* amorphous Al$_2$O$_3$ with 7.2 OH/nm², reaction O-H* + Hf(OtBu)4 → O-Hf(OtBu)3* + tBuOH (Hf(OtBu)4 = tetrakis(tert-butoxo)hafnium), 2.22 nm² cell, gas at 10 Pa: transition-state theory on ωB97M-V//r2SCAN+rVV10 (remark: r2SCAN+rVV10 missed its lab check on sticking probabilities; an approximate top, which may be no true saddle; includes a surface proton's move; one patch of a glass that a learned potential made; other bonds change too; the slab has a lower form) Arrhenius activation energy at 250 °C, relative to the adsorbed state 0.18 eV, log10 of the forward rate constant from the adsorbed state (s⁻¹) at 250 °C 10.5
* clean TiN(100) surface, reaction RuO4 → RuO3* + O* at a full inhibitor layer of benzotriazole (bound by benzotriazole → C6H4N3* + ½ H2; 5.0 per nm²), less one molecule per cell,, 1.78 nm² cell, gas at 10 Pa: transition-state theory on optB88-vdW//r2SCAN+rVV10 (remark: not checked against measurements; from a constrained structure, not a true saddle; the adsorbed precursor is ionized, so this holds only at about one per cell; the rate leaves out the wait in a deeper state, so may be far too fast; the top may be a constrained point on the way into the layer; with estimated vibrations) Arrhenius activation energy at 250 °C, relative to the adsorbed state 1.00 eV, log10 of the forward rate constant from the adsorbed state (s⁻¹) at 250 °C 2.4
* amorphous HfO2 with 6.7 OH per nm², reaction O-H* + Hf(OtBu)4 → O-Hf(OtBu)3* + tBuOH (Hf(OtBu)4 = tetrakis(tert-butoxo)hafnium), 2.39 nm² cell, gas at 10 Pa: transition-state theory on HSE06-D3(BJ)//r2SCAN+rVV10 (remark: r2SCAN+rVV10 missed its lab check on sticking probabilities; one patch of a glass that a learned potential made) Arrhenius activation energy at 250 °C, relative to the adsorbed state 0.27 eV, log10 of the forward rate constant from the adsorbed state (s⁻¹) at 250 °C 10.7, log10 of the probability of reaction per gas-surface collision at 250 °C 0.0
* amorphous SiO$_2$ with 4.1 OH/nm², reaction O-H* + HfCp2Me2 → O-Hf(C5H5)2Me* + CH4 (HfCp2Me2 = bis(cyclopentadienyl)dimethylhafnium) at a full inhibitor layer of (dimethylamino)trimethylsilane (bound by SiMe3(NMe2) + H* → SiC3H9* + C2H7N; 2.8 per nm²), 1.45 nm² cell, gas at 10 Pa: transition-state theory on ωB97M-V//r2SCAN+rVV10 (remark: not checked against measurements; an upper limit; from a constrained structure, not a true saddle; one patch of a glass that a learned potential made; the slab has a lower form; the true top may be higher; with estimated vibrations) Arrhenius activation energy at 250 °C, relative to the adsorbed state 2.20 eV, log10 of the forward rate constant from the adsorbed state (s⁻¹) at 250 °C -9.1, log10 of the probability of reaction per gas-surface collision at 250 °C -21.2
* amorphous Si$_3$N$_4$, surface groups: 4.3 NH$_2$/nm² + 4.3 NH/nm², reaction [CHO2]* + Mo(CO)6 → [CHO2]Mo(CO)5* + CO at a full inhibitor layer of HCOOH (bound by HCOOH + NH2* → CHO2* + NH3; 4.3 per nm²), 1.16 nm² cell, gas at 10 Pa: transition-state theory on rev-vdW-DF2//r2SCAN+rVV10 (remark: not checked against measurements; an unconfirmed saddle; its edge-sharing tetrahedra may be unusually reactive; one patch of a glass that a learned potential made; the slab has a lower form; with estimated vibrations) Arrhenius activation energy at 250 °C, relative to the adsorbed state 1.35 eV, log10 of the forward rate constant from the adsorbed state (s⁻¹) at 250 °C 0.0, decadic logarithm of the reverse reaction rate constant, k in s⁻¹, at 250 °C 7.9, log10 of the probability of reaction per gas-surface collision at 250 °C -13.1
* bare (110) face of molybdenum, reaction C6H9* + H2 → hexyne + H* at a full inhibitor layer of 3-hexyne (bound by hexyne → C6H9* + ½ H2; 3.3 per nm²), 1.54 nm² cell, gas at 10 Pa: transition-state theory on rev-vdW-DF2//r2SCAN+rVV10 (remark: r2SCAN+rVV10 missed its lab check on layers' densities and losses; a lower path may exist; the reference surface relaxed to a lower form; the saddle covers only part of the step; the saddle may be that of another motion; the top comes before the co-reactant splits) Arrhenius activation energy at 250 °C, relative to the adsorbed state 0.61 eV, log10 of the forward rate constant from the adsorbed state (s⁻¹) at 250 °C 7.6, decadic logarithm of the reverse reaction rate constant, k in s⁻¹, at 250 °C 0.9, log10 of the probability of reaction per gas-surface collision at 250 °C -13.3
* hydroxylated monoclinic ZrO$_2$($\bar{1}$11) with 4.5 bridging OH nm⁻², reaction O-H* + MoOCl4 → O-MoOCl3* + HCl, 1.33 nm² cell, gas at 10 Pa: transition-state theory on HSE06-D3(BJ)//r2SCAN+rVV10 (remark: r2SCAN+rVV10 missed its lab check on sticking probabilities; a lower path may exist; includes a rearrangement of the surface) Arrhenius activation energy at 250 °C, relative to the adsorbed state 0.39 eV, log10 of the forward rate constant from the adsorbed state (s⁻¹) at 250 °C 9.1
* wurtzite CoO(0001) with 5.7 bridging OH per nm² (a model of native cobalt oxide), reaction MoCl5 → MoCl4* + Cl* at a full inhibitor layer of acetic acid (bound by AcOH + OH* → C2H3O2* + H2O; 5.7 per nm²), less one molecule per cell,, 1.40 nm² cell, gas at 10 Pa: transition-state theory on HSE06-D3(BJ)//r2SCAN+rVV10 (remark: not checked against measurements; from a constrained structure, not a true saddle; its electronic state is in doubt; the rate leaves out the wait in a deeper state, so may be far too fast; the top may be a constrained point on the way into the layer; with estimated vibrations) Arrhenius activation energy at 400 °C, relative to the adsorbed state 0.53 eV, log10 of the forward rate constant from the adsorbed state (s⁻¹) at 400 °C 9.2, log10 of the probability of reaction per gas-surface collision at 400 °C -3.0